AlMo4S8 (F-43m) by r²SCAN (remark: the magnetic order is undecided) => net spin moment 0.08 μB per atom
cesium copper cadmium telluride CsCuCdTe2 (I-4m2) by r²SCAN => net spin moment 0.00 μB per atom